DFT results

Nitrogen replacing oxygen in hexagonal Sc2(SeO3)3 in P6_3/m (site multiplicity 6, Wyckoff letter h, frac. coords 0.13 0.51 0.25) was studied in DFT-HSE06, where its transition level above valence band (+1/0) equals 0.78 eV, its transition level below conduction band (+1/0) equals 4.93 eV, its transition level above valence band (0/-1) equals 2.55 eV and its transition level below conduction band (0/-1) equals 3.16 eV.
The (100) facet of monoclinic Y6Ge2Te3S in C2/m (Y-terminated, with TeS beneath) was studied in r2SCAN+rVV10, where its work function equals 2.58 eV.
The (110) facet of L21 Co2TiAl (Co2TiAl-terminated, with Co2TiAl beneath) was studied in DFT-r2SCAN, where its moment within spheres of topmost atoms (Co) equals 1.27 μB.
Within r2SCAN with HSE06 band edges, interstitial oxygen in high-temperature BaSiO3 (under the most favorable growth conditions for the defect) is found to have a formation energy with Fermi level at valence band top (charge +1) of 1.17 eV, a formation energy with Fermi level at valence band top (charge 0) of 2.22 eV and a formation energy with Fermi level at valence band top (charge -1) of 5.18 eV.